First-principles data

We ran r2SCAN on Mo6Co7 (R-3m) (+2.4% uniaxial strain along [0001]) and found that its mean density of states in a window of roughly ±0.4 eV centred on E_F is 1.103 states/eV per atom, its spin polarisation near the Fermi level is -22.49 %, its maximum local spin moment is 1.829 μ_B, its ΔE vs. the undeformed cell is 6.348 meV/atom and its stress along the uniaxial loading direction (positive for tension) is 6.423 GPa.